| Crystal | Symmetry | System | Functional | Remark | Result |
|---|---|---|---|---|---|
| cubic molybdenum (Mo) | Im-3m | brittle cleavage along a (100) sheet of Hf solutes occupying Mo lattice sites, hafnium sheet concentration 2.52/nm², equivalent to 1 in every 4 primitive planar cells, neutral supercell, split at an interlayer distance of 1.58 Å | r2SCAN+rVV10 on r2SCAN geometries | the same calculation in r2SCAN missed its lab check; r2SCAN probably overstates the clean faces' magnetism | change in relaxed work of separation per Hf atom (bulk-to-surface segregation energy, negative if embrittling) -0.67 eV; relative shift of the relaxed separation work from the pure-crystal value -3.6 % |
| cubic titanium nitride (TiN) | Fm-3m | brittle cleavage along a (100) sheet of Hf solutes occupying Ti lattice sites, Hf coverage 2.79 nm⁻², i.e. 1 per 4 surface primitive cells, neutral supercell, 2.12 Å interplanar spacing at the cut, both fracture faces terminated by Ti and N | r²SCAN | not checked against measurements | change in relaxed work of separation per Hf atom (bulk-to-surface segregation energy, negative if embrittling) -0.38 eV; relative shift of the relaxed separation work from the pure-crystal value -5.8 %; relaxed cleavage energy (sum over both faces) 2.79 J/m^2 |